Crystal & Case & Method & Remark & Polar displacement parallel to a averaged over zirconium sites [Å] & b component of the average Zr polar displacement [Å] & Polar displacement parallel to c averaged over zirconium sites [Å] \\
\hline
BaZrO3 perovskite (2 Na_Ba + 1 O vacancy per 8 f.u.) & lowest-total-energy arrangement found, relaxed lattice and positions, Pmm2, c ≥ b ≥ a in pseudocubic axes & r2SCAN+rVV10 & not checked against measurements; includes local shifts around the defects & 0.015 & 0.000 & 0.000 \\